| compound | space group | case | functional | calculated band-gap energy [eV] | experiment |
|---|---|---|---|---|---|
| Se2S | C2, No. 5 | -0.5% isotropic strain within the (010) plane | DD-r2SCANH | 2.63 | - |
| K2Cs2OI2 | I4/mmm, No. 139 | - | DD-RSH-CAM | 4.43 | - |
| In3BP4 | P-4m2, No. 115 | at the lattice parameters of Ga3BP4 | DFT-HSE06 | 0.50 | - |
| BeLiAs | P63mc, No. 186 | - | DFT-HSE06 | 1.97 | - |
| Ti4C2SiSn | P-6m2, No. 187 | - | DFT-HSE06 | 0.00 | - |
| AlGa2In2As5 | R3m, No. 160 | at the lattice parameters of In2Ga2AlP5 | r2SCAN+D3(BJ)+SOC | 0.82 | - |
| GaZnY | P63mc, No. 186 | at 8 gigapascals | DFT-r2SCAN | 0.00 | - |
| As2O3 | R3m, No. 160 | - | HSEsol | 4.43 | As2O3 (phase not stated): band gap 4.0 eV (approximate value) |
| ScO | P63/mmc, No. 194 | - | MS-B86bl | 0.00 | - |
| Al6PAs5 | C222 | -0.75% biaxial strain in the (001) plane | DFT-PBEsol | 1.20 | - |
| Ni2RhTa | I4/mmm, No. 139 | - | DFT-HSE06 | 0.00 | - |
| Sc2Sr3O5Te | P4/mmm, No. 123 | - | DFT-HSE06 | 3.16 | - |